α-Al2O3 (R-3c), interstitial W, net spin 0 μB at charge +4 and 1 μB at charge +3 by DD-r²SCAN (remark: the same atoms are lower as another defect; a lower electronic state was found; one charge is never the lowest (negative U); the spin is unsure; it has rearranged away from the named sites; such values missed their lab check) => energy released on relaxing charge state +4 from the equilibrium geometry of charge state +3 to its own 1.33 eV, Huang–Rhys factor in charge state +4, starting from the geometry of charge state +3 32, 1D effective phonon energy ħΩ, charge +4, +4/+3 CCD 33 meV, energy released on relaxing charge state +3 from the equilibrium geometry of charge state +4 to its own 1.26 eV, Huang–Rhys factor in charge state +3, starting from the geometry of charge state +4 30, 1D effective phonon energy ħΩ, charge +3, +4/+3 CCD 33 meV